Calculated properties

A C atom (bonded to 3 F and C; one of 2 alike) of intact adsorbed hexafluoroacetylacetone (enol) on a-InGaZnO$_{4}$ with OH coverage of 6.9 nm⁻² (adsorbate coverage of 0.86 per nm²) was studied in r2SCAN+rVV10 (remark: one small patch, and a learned potential made the glass; the surface is metastable, as it has a lower form; at best metastable, as a reacted form is lower; a bond of the surface opens), where its shortest bond length C-F equals 1.33 Å, its longest bond length C-F equals 1.36 Å, its bond length C-C equals 1.54 Å and its height above the adsorbate-free surface's top heavy atom equals 1.7 Å.